orthorhombic CsMn<sub>2</sub>F<sub>7</sub> (Cmmm) | r²SCAN | net magnetic moment 0.00 μB/atom
rhombohedral Cd<sub>3</sub>Mg<sub>4</sub>S<sub>4</sub>Se<sub>3</sub> (R3m) | PET-OMat-S (machine-learned potential) | volume 26.0 Å³/atom